crystal	symmetry	case	method	calculated band gap [eV]	measured
Se3TeZr2	Cc, No. 9	free-standing 2D crystal, 1-layer-thick film	r2SCAN+rVV10	0.47	-
FeMn4Ni5	C2/m, No. 12	-	HSE06	0.00	-
AlCo2W	P4/mmm, No. 123	-	HSE06	0.00	-
AgCu2Ni	I4/mmm, No. 139	-	WC	0.00	-
CoFePt	I4mm, No. 107	-	HSEsol	0.00	-
O4WZn	P2_1/c, No. 14	(001) facet, 5.1 Å slab	vdW-DF3-opt1	2.67	-
CSn7	P-43m, No. 215	-	HSE06	0.00	-
D019 AlTi3	-	(10-11) facet, 10.1 Å slab	r2SCAN	0.00	bulk AlTi3 (P63/mmc): band gap 0 eV (metallic, no gap)
AgMgY2	-	film, in (110) orientation,, approximately 10 Å thick	HSE06	0.00	-
TaVW4	P4/mmm	-	HSE12+SOC	0.00	-
CuNiRu2	P4/mmm, No. 123	(110) facet, 5.4 Å slab	PBEsol	0.00	-
BaSiSr	F-43m, No. 216	(110) facet, 8.2 Å slab	r2SCAN	0.00	-